r2SCAN+rVV10 gives KPrTe2 in R-3m a frequency of the highest phonon mode of 168 cm⁻¹, a highest LO phonon frequency at Γ of 168 cm⁻¹, a mean phonon frequency of 98 cm⁻¹, a Debye characteristic temperature from the first moment of the phonon spectrum of 188 K, a width of the largest phonon bandgap of 0 cm⁻¹ and a vibrational zero-point energy of 18.3 meV/atom.
r2SCAN+U predicts that CaMg14NiO16 in Pmmm has a frequency of the highest phonon mode of 727 cm⁻¹, a highest LO phonon frequency at Γ of 719 cm⁻¹, a mean phonon frequency of 383 cm⁻¹, a Debye characteristic temperature from the first moment of the phonon spectrum of 734 K, a width of the largest phonon bandgap of 10 cm⁻¹ and a vibrational zero-point energy of 71.2 meV/atom.